Calculated properties

- monoclinic InGaS3 (space group Cm), (010) surface, 5.8 Å slab: MACE-MPA-0 (machine-learned potential) surface energy γ 0.36 J m-2
- rhombohedral Ru2N (space group R-3m), (11-20) surface, 5.4 Å slab: DFT-PBEsol surface energy γ 1.31 J m-2
- trigonal Mg3P2 (space group P-3m1), (11-20) surface, 10.3 Å slab: PET-OMat-S (machine-learned potential) surface energy γ 0.84 J m-2
- orthorhombic ordered Mg0.5Zn0.5Te (space group Pmn21), (100) surface, 6.7 Å slab: PW91 surface energy γ 0.30 J m-2
- tetragonal ordered Sc0.5In0.5N (space group P4/mmm), (110) surface, 9.1 Å slab: PET-MAD-S 1.6 (machine-learned potential) surface energy γ 1.12 J m-2
- orthorhombic BiSeCl (space group Pnma), (001) surface, 11.7 Å slab: DFT-r2SCAN (remark: doubtful: it includes the strain energy of another functional's geometry) surface energy γ 0.10 J m-2
- hexagonal BiPd (space group P63/mmc), (11-20) surface, 8.5 Å slab: DFT-PBE (remark: doubtful: it includes the strain energy of another functional's geometry) surface energy γ 0.65 J m-2
- Pt2AuAg (space group C2/m), (010) surface, 4.2 Å film: DFT-PBEsol surface energy γ 1.89 J m-2